Calculated properties

Task: estimate the revPBE result for orthorhombic GePd2Si(100) surface (Pmn2_1) (5.2 Å thick film).
Answer: density of states within about 0.2 eV of the Fermi level 0.376 states/eV per atom

Task: estimate the r2SCAN+SOC result for rhombohedral Sb2SiZn (R3m).
Answer: density of states within about 0.2 eV of the Fermi level 0.163 states/eV per atom and mean Fermi velocity 4.767 10⁵ m/s